Mn2Ni9Ge (space group P4/mmm) by r2SCAN => states at the Fermi level per eV per atom of its element (Mn 3d) 0.19, states at the Fermi level per eV per atom of its element (Ni 3d) 0.51, states at the Fermi level per eV per atom of its element (Ge 4s) 0.043, states at the Fermi level per eV per atom of its element (Ge 4p) 0.22
HfVZn4 (space group F-43m) by r2SCAN => states at the Fermi level per eV per atom of its element (Hf 5d) 0.57, states at the Fermi level per eV per atom of its element (V 3d) 0.89, states at the Fermi level per eV per atom of its element (Zn 3d) 0.010